Simulation summary

Within PBEsol, Ag$_4$AuCuSn$_6$ (space group R$\bar{3}$, rhombohedral) (remark: doubtful: the cell and its end members may not have kept one structure) is found to have an E$_{mix}$ (ref. Au$_5$CuSn$_6$ and Ag$_5$CuSn$_6$, both R$\bar{3}$) of 1.692 meV/atom.
Within PET-OMAD-S (machine-learned potential), Ag$_3$Au$_2$CuSn$_6$ (space group R$\bar{3}$, rhombohedral) (remark: doubtful: the cell and its end members may not have kept one structure) is found to have an E$_{mix}$ (ref. Au$_5$CuSn$_6$ and Ag$_5$CuSn$_6$, both R$\bar{3}$) of -15.16 meV/atom.